DFT results

WN (space group P6₃mc)
functional: MACE-MPA-0 (machine-learned potential)
formation energy per atom: -0.16 eV per atom
observed: WN (phase not stated): formation enthalpy = -24 kJ/mol, or -0.124 eV/atom

AlInO₃(010) slab (space group Cc), 12.3 Å thick film
functional: DFT (PBE)
E_vac − E_VBM: 6.51 eV

WO₂F₂, neutral F monovacancy in a sheet, 20 atoms/cell
functional: DFT (PBEsol)
thickness d from the bottommost to the topmost atom: 4.009 angstrom
average outward breathing displacement of the defect's nearest neighbours: 0.305 angstrom
max. displacement of host atoms: 0.396 angstrom

Ti₃HfN₂(010) slab (space group Amm2), 3.5 Å thick film
functional: DFT (PBE)
WF: 3.54 eV

GaBNSb (space group P3m1), neutral Ga-on-Sb antisite, 36-atom cell, from the pure elements
functional: DFT (PBEsol)
defect formation enthalpy ΔHf: -0.52 eV

Y2Ni2SiTe (space group R3m)
functional: DFT (PBE)
average volume per atom: 20.2 A^3/atom

SnGeO₄, slab cut parallel to the (100) plane, t_film ≈ 10 Å, surface ∥ parent {110}_tet, Te replacing the outermost O
functional: DFT (PBEsol)
nearest-neighbor distance averaged over all atoms: 2.047 angstrom
thickness d from the bottommost to the topmost atom: 11.58 angstrom
substituent–host NN distance in the slab: 2.892 angstrom

Cd6SnSb (space group P4/mmm), Al substituting for Sn, 1 in 4
functional: DFT (PBEsol)
lattice parameter a: 5.635 angstrom
length of lattice vector c: 5.852 angstrom
avg. dopant–NN distance (10 neighbors): 3.029 angstrom
volume change per atom: -1.239 %

monoclinic ZrO2 (space group P21/c), (001) surface, 5.2 Å film
functional: DFT (PBEsol)
electron affinity (EA): 3.16 eV
observed: ZrO2 (phase not stated): electron affinity = 2.4 eV

NbLiO₃(001) slab (space group C2/c), 19.6 Å thick film
functional: HSEsol
E_vac − E_VBM: 7.23 eV

GdKOSe (space group R3m)
functional: DFT (PBE)
hole effective mass (harmonic mean over directions): 0.466 m₀
maximum local spin moment: 6.764 μB

In₂Cu₃ScO₆(010) slab (space group C2/m), 4.9 Å thick film
functional: HSE06 hybrid DFT
calculated band gap Eg: 1.71 eV

TaS₂, atomically thin sheet
functional: DFT (PBE)
WF: 5.90 eV

Al₂GaInO₆ (space group R3), neutral Li interstitial defect, vs. pure elements, 40 atoms/cell
functional: DFT-LDA
remark: doubtful: it includes the strain energy of another functional's geometry
defect formation enthalpy ΔHf: 0.41 eV

Ga₂SeS (space group C2/m)
functional: PBE+D3(BJ)
average volume per atom: 23.2 A^3/atom

Al₄Co(001) slab (space group I4/m), 5.7 Å thick film
functional: DFT-LDA
remark: doubtful
density of states within about 0.2 eV of the Fermi energy: 0.987 states/eV per atom

TaNbN2 (space group P-3m1), (10-10) surface, 7.5 Å film
functional: DFT (PBEsol)
nearest-neighbor distance averaged over all atoms: 2.144 angstrom
slab thickness between the outermost nuclei: 6.257 angstrom
shortest interatomic distance: 2.082 angstrom

Al₄As₃Sb (space group Cm)
functional: PBEsol0
calculated band gap Eg: 2.23 eV

Al₂Ga₂P₃N (space group I4̄2m)
functional: PET-OMat-S (machine-learned potential)
Voigt–Reuss–Hill shear modulus: 57.00 GPa
modulus of elasticity (Hill average): 142.0 GPa
ω_max(Γ) of the simulation cell: 553.6 cm^-1
ΔH_mix relative to GaAlP₂ (P4̄m2) and GaAlN₂ (P4̄m2): 124.0 meV atom⁻¹

Sn₄GaBa (space group P3m1)
functional: r2SCAN meta-GGA
remark: doubtful
density of states within about 0.4 eV of the Fermi energy: 0.431 states/eV per atom
ΔH_mix relative to BaSn₅ (P6/mmm) and BaGa₅ (P6/mmm): 27.29 meV atom⁻¹

In5P2AsSb2 (space group R3m), (11-20) surface, 8.7 Å film
functional: r2SCAN meta-GGA
E_vac − E_VBM: 5.07 eV

PdNiSn2 (space group Pmn21), (100) surface, 3.9 Å film
functional: DFT (PBE)
density of states within about 0.2 eV of the Fermi energy: 0.790 states/eV per atom

TaHfN₂(112̄0) slab (space group P6̄m2), 6.0 Å thick film
functional: r2SCAN meta-GGA
density of states within about 0.2 eV of the Fermi energy: 0.365 states/eV per atom

In₂SeS (space group P6₃mc), atomically thin sheet, 1 layer thick
functional: HSE06@PBE
remark: doubtful
electron affinity (EA): 4.31 eV